First-principles data

1. TiV2C3 (space group #12), H at an interstitial site: DFT-r2SCAN binding energy of one added H atom -1.45 eV, volume that one added H atom takes up 3.8 Å³, change of the cell's net moment with one H atom added 0.00 μB